Computed values

Si3Ge (P-4m2) with As on 0.521% of the Si sites (1.9×10²⁰ cm⁻³) (ordered alloy, periodic array of neutral dopants, site beside 2 Si and 2 Ge, at the undoped r2SCAN lattice, site symmetry mm2, no spin-orbit coupling) was studied in r2SCAN (remark: not checked against measurements; another form is close in energy, and other methods may prefer it), where its ratio of doped to pristine band group velocity at the Fermi level, with supercell folding corrected for equals 0.98, its band-unfolding weight on the Fermi surface equals 97 %, its As-projected weight of the band at E_F equals 1.4 % and its projected weight of the undoped band on the atom to be replaced, at the Fermi surface equals 0.4 %.
Within HSE06 on r2SCAN geometries, GaSb (F-43m) with Si on 6.25% of the Ga sites (1.1×10²¹ cm⁻³) (periodic array of neutral dopants, at the undoped r2SCAN+rVV10 lattice, no spin-orbit coupling) (remark: not checked against measurements) is found to have a ratio of doped to pristine band group velocity at the Fermi level, with supercell folding corrected for of 1, a band-unfolding weight on the Fermi surface of 85 %, a Si-projected weight of the band at E_F of 7.1 % and a projected weight of the undoped band on the atom to be replaced, at the Fermi surface of 2.9 %.
MgZnO2 (Pmc2₁) with 12.5% In substitution for Mg (2.6×10²¹ cm⁻³) (ordered alloy supercell, periodic charge-neutral doping, pristine r2SCAN lattice constants, SOC not included) was studied in LAK on r2SCAN geometries (remark: not checked against measurements), where its ratio of doped to pristine band group velocity at the Fermi level, with supercell folding corrected for equals 0.90, its band-unfolding weight on the Fermi surface equals 70 %, its In-projected weight of the band at E_F equals 26 % and its projected weight of the undoped band on the atom to be replaced, at the Fermi surface equals 1.1 %.
Within r2SCAN, InGaZnO4 (R3m) with P on 11.1% of the In sites (1.4×10²¹ cm⁻³) (crystal with Ga and Zn in separate layers, periodic array of neutral dopants, at the undoped r2SCAN lattice, site symmetry m, no spin-orbit coupling) (remark: not checked against measurements; another form is close in energy, and other methods may prefer it) is found to have a conduction band velocity normalized to the undoped band's at the level one electron per dopant would reach (corrected for the dopant array's band folding) of 0.92, a Bloch character of the unfolded conduction band at the filling level for one electron per dopant atom of 85 %, a P-derived fraction of the conduction band (CB) at the nominal Fermi level for one electron per impurity of 2.1 % and a projected weight of the undoped conduction band on the atom to be replaced, at the level one electron per dopant would reach of 3.0 %.
niobium-doped GeO2 in the rutile (P42/mnm) structure (Nb on 2.08% of Ge sites, 7.5×10²⁰ Nb atoms per cm³) (without spin-orbit coupling, periodic arrangement of neutral dopant atoms, undoped bulk r2SCAN cell dimensions) was studied in r2SCAN (remark: not checked against measurements), where its conduction band velocity normalized to the undoped band's at the level one electron per dopant would reach (corrected for the dopant array's band folding) equals 0.98, its Bloch character of the unfolded conduction band at the filling level for one electron per dopant atom equals 97 %, its Nb-derived fraction of the conduction band (CB) at the nominal Fermi level for one electron per impurity equals 0.2 % and its projected weight of the undoped conduction band on the atom to be replaced, at the level one electron per dopant would reach equals 1.2 %.
AlN (P63mc) with Te on 2.78% of the N sites (1.3×10²¹ cm⁻³) (periodic array of neutral dopants, at the undoped r2SCAN lattice, site symmetry m, no spin-orbit coupling) was studied in HSE06 on r2SCAN geometries (remark: not checked against measurements), where its conduction band velocity normalized to the undoped band's at the level one electron per dopant would reach (corrected for the dopant array's band folding) equals 0.85, its Bloch character of the unfolded conduction band at the filling level for one electron per dopant atom equals 57 %, its Te-derived fraction of the conduction band (CB) at the nominal Fermi level for one electron per impurity equals 2.0 % and its projected weight of the undoped conduction band on the atom to be replaced, at the level one electron per dopant would reach equals 0.8 %.
Within HSE06 on r2SCAN+rVV10 geometries, hexagonal MoTe2 (2H, P63/mmc) with 6.25% Se occupancy of the Te site (1.6×10²¹ Se atoms/cm³) (bulk layered material, ordered neutral dopants, lattice constants fixed at pristine r2SCAN+rVV10 values, SOC neglected) (remark: not checked against measurements) is found to have a conduction band velocity normalized to the undoped band's at the level one electron per dopant would reach (corrected for the dopant array's band folding) of 0.99, a Bloch character of the unfolded conduction band at the filling level for one electron per dopant atom of 90 %, a Se-derived fraction of the conduction band (CB) at the nominal Fermi level for one electron per impurity of 0.8 % and a projected weight of the undoped conduction band on the atom to be replaced, at the level one electron per dopant would reach of 1.1 %.
2H-CdSe (P6₃mc) with Al substituting for 1.39% of the Cd, 2.4×10²⁰ cm⁻³ (periodic impurity array (q = 0), undoped r2SCAN+rVV10 latt. params., w/o SOC) was studied in r2SCAN (remark: not checked against measurements), where its ratio of doped to pristine band group velocity at the Fermi level, with supercell folding corrected for equals 1, its band-unfolding weight on the Fermi surface equals 98 %, its Al-projected weight of the band at E_F equals 0.6 % and its projected weight of the undoped band on the atom to be replaced, at the Fermi surface equals 0.7 %.
2H-MoSe2 (P63/mmc) with a substitutional O_Se density of 3.2×10²⁰ cm⁻³ (1% of the Se sublattice) (bulk layered material, ordered neutral dopants, lattice constants fixed at pristine r2SCAN+rVV10 values, SOC neglected) was studied in LAK on r2SCAN+rVV10 geometries (remark: not checked against measurements), where its conduction band velocity normalized to the undoped band's at the level one electron per dopant would reach (corrected for the dopant array's band folding) equals 0.96, its Bloch character of the unfolded conduction band at the filling level for one electron per dopant atom equals 97 %, its O-derived fraction of the conduction band (CB) at the nominal Fermi level for one electron per impurity equals 0.3 % and its projected weight of the undoped conduction band on the atom to be replaced, at the level one electron per dopant would reach equals 0.2 %.
Within HSE06 on r2SCAN geometries, InSb (F-43m) with Bi on 6.25% of the Sb sites (9.0×10²⁰ cm⁻³) (periodic array of neutral dopants, at the undoped r2SCAN+rVV10 lattice, no spin-orbit coupling) (remark: not checked against measurements) is found to have a conduction band velocity normalized to the undoped band's at the level one electron per dopant would reach (corrected for the dopant array's band folding) of 1.02, a Bloch character of the unfolded conduction band at the filling level for one electron per dopant atom of 98 %, a Bi-derived fraction of the conduction band (CB) at the nominal Fermi level for one electron per impurity of 3.1 % and a projected weight of the undoped conduction band on the atom to be replaced, at the level one electron per dopant would reach of 3.0 %.
Re-substituted β-Ga2O3 (C2/m, Re on Ga sites, Re/(Re+Ga) = 4.17 at.%, 1.6×10²¹ cm⁻³) (periodic supercell, dopant charge state q = 0, site next to 6 O, undoped r2SCAN cell parameters, site point group m, SOC not included) was studied in TASK on r2SCAN geometries (remark: not checked against measurements; dopant states pin the Fermi level, so the carrier count is an estimate), where its conduction band velocity normalized to the undoped band's at the level one electron per dopant would reach (corrected for the dopant array's band folding) equals 0.97, its Bloch character of the unfolded conduction band at the filling level for one electron per dopant atom equals 96 %, its Re-derived fraction of the conduction band (CB) at the nominal Fermi level for one electron per impurity equals 1.6 % and its projected weight of the undoped conduction band on the atom to be replaced, at the level one electron per dopant would reach equals 2.1 %.
Hf-substituted cubic SrTiO3 (Pm-3m) ([Hf] = 6.2×10²⁰ cm⁻³, 3.7% of Ti sites) (without spin-orbit coupling, periodic arrangement of neutral dopant atoms, undoped bulk r2SCAN cell dimensions) was studied in TASK on r2SCAN geometries (remark: not checked against measurements; forms that distort the whole host were lower), where its conduction band velocity normalized to the undoped band's at the level one electron per dopant would reach (corrected for the dopant array's band folding) equals 1.02, its Bloch character of the unfolded conduction band at the filling level for one electron per dopant atom equals 80 %, its Hf-derived fraction of the conduction band (CB) at the nominal Fermi level for one electron per impurity equals 0.1 % and its projected weight of the undoped conduction band on the atom to be replaced, at the level one electron per dopant would reach equals 3.6 %.